With r2SCAN + spin-orbit coupling, we obtain for Ca2LaAgSe4 (P2/m) (remark: The undoped crystal's own electrons and holes change the coefficient by 10 μV/K or more up to 10¹⁸ per cm³ at 900 K, and the second set's often at heavier doping and lower temperature too. Those values hang on the gap, and on giving electrons and holes the same relaxation time. r2SCAN usually makes a gap too narrow. HSE06 gives these bands a gap of 1.75 eV) a undoped Seebeck coefficient (best conducting, 900 K) of -377 μV/K, a undoped Seebeck coefficient (second, 900 K) of -441 μV/K and a undoped Seebeck coefficient (third, 900 K) of 520 μV/K.
Calculations on K2PtSe2 (Immm) with r2SCAN+rVV10 and r2SCAN yield a strongest infrared line of 217 cm-1, a strongest infrared line's intensity of 140 km/mol, a total infrared intensity of 423 km/mol and a highest polar longitudinal frequency of 233 cm-1.
With r2SCAN+rVV10, we obtain for Mg2SiSe4 (I-42m) (calculated at 300 K) a median free path (heat carriers) of 45 nm, a median speed (heat carriers) of 2.0 km/s and a median lifetime (heat carriers) of 22 ps.
With r2SCAN + spin-orbit coupling, we obtain for mobile electrons in Ba2Sr2Bi2S (I4/mmm) (remark: The undoped crystal's own electrons and holes change the coefficient by 10 μV/K or more up to 10¹⁸ per cm³ at 600 K and up to 10¹⁹ at 900 K, and the second set's often at heavier doping and lower temperature too. Those values hang on the gap, and on giving electrons and holes the same relaxation time. r2SCAN usually makes a gap too narrow. HSE06 gives these bands a gap of 0.60 eV) a Seebeck coefficient at 600 K (doping 1e+18 per cm³) of -393 μV/K, a Seebeck coefficient at 600 K (doping 1e+19 per cm³) of -251 μV/K and a Seebeck coefficient at 600 K (doping 1e+20 per cm³) of -103 μV/K.
With DFT (r2SCAN), we obtain for CaGe(SO4)3 (R3c) an elastic constant (C11) of 111 GPa, an elastic constant (C12) of 38.4 GPa, an elastic constant (C13) of 63.5 GPa, an elastic constant (C33) of 90.4 GPa, an elastic constant (C44) of 52.6 GPa and an elastic constant (C14) of -16.7 GPa.
With DFT (r2SCAN), we obtain for α-LiNH2 (I-4) a highest phonon frequency of 3510 cm-1, a mean phonon frequency of 996 cm-1, a Debye temperature of the mean phonon frequency of 1911 K, a widest phonon gap of 1832 cm-1, a zero point energy of 185.2 meV/atom and an isochoric specific heat at 298 K of 2.43 J/(g K).
With DFT (r2SCAN), we obtain for HoPS (Pnma) a mean phonon frequency (Ho) of 112 cm-1, a mean phonon frequency (P) of 271 cm-1 and a mean phonon frequency (S) of 260 cm-1.
With r2SCAN and r2SCAN+rVV10, we obtain for MgZn3Te4 (I-42m) a static dielectric constant of 10.